Calculated properties

The reaction O-H* + Ru(EtCp)(dmpd) → O-Ru(EtCp)* + Hdmpd (first ligand exchange; dmpd = 2,4-dimethylpentadienyl) on silanol-terminated SiO₂(101) in the α-cristobalite structure, α_OH = 4.9 OH/nm² (single silanols only) (1.63 nm² cell) was studied in transition-state theory on r2SCAN+rVV10 (remark: this method missed its lab check on barriers; the products lie above the transition state), where its log10 of the surface reaction rate constant in s⁻¹, starting from the adsorbed state, at 100 °C equals -1.3, its log10 of the surface reaction rate constant in s⁻¹, starting from the adsorbed state, at 200 °C equals 1.8, its log10 of the surface reaction rate constant in s⁻¹, starting from the adsorbed state, at 300 °C equals 3.8 and its log10 of the surface reaction rate constant in s⁻¹, starting from the adsorbed state, at 400 °C equals 5.2.
The reaction SiH3CH3(g) + H* → SiH2CH3* + H2(g) (exchange with a surface group; the two bonds swap partners) at a surface Ge atom next to Si on H-covered Si(001)-2×1 (2.36 nm² cell) was studied in transition-state theory on HSE06-D3(BJ)//r2SCAN+rVV10 with a ωB97M-V cluster correction (remark: not checked against measurements), where its base-10 logarithm of the forward reaction rate constant (s⁻¹) from the adsorbed complex at 800 °C equals 2.4.
Within transition-state theory on RPBE//r2SCAN+rVV10, the etch step (*Si)2(*SiF)SiF → (*Si)2SiF2 + *Si (F moving from its neighbour; once the site has reacted with 1 F2) on bare Si(100), with buckled dimers (p(2×2)) (1.18 nm² cell) (remark: r2SCAN+rVV10 missed its lab check on barriers) is found to have a log10 of the rate coefficient for barrier crossing in s⁻¹ at 25 °C of -17.4, a log10 of the rate coefficient for barrier crossing in s⁻¹ at 250 °C of -4.3 and a log10 of the rate coefficient for barrier crossing in s⁻¹ at 600 °C of 2.7.
Within transition-state theory on rev-vdW-DF2//r2SCAN+rVV10, the reaction O-H* + O-WCl4* → (O)2WCl3* + HCl (later ligand exchange; following O-H* + WCl5 → O-WCl4* + HCl; the grafted W is bonded to one O of the surface) on hydroxylated α-Al₂O₃ substrate, (0001) face, bridging OH site density 15.3 nm⁻² (1.37 nm² cell) (remark: r2SCAN+rVV10 missed its lab check on barriers) is found to have a log10 of the rate coefficient for crossing the barrier, in s⁻¹, at 100 °C of 6.6, a log10 of the rate coefficient for crossing the barrier, in s⁻¹, at 200 °C of 7.8, a log10 of the rate coefficient for crossing the barrier, in s⁻¹, at 300 °C of 8.7 and a log10 of the rate coefficient for crossing the barrier, in s⁻¹, at 400 °C of 9.2.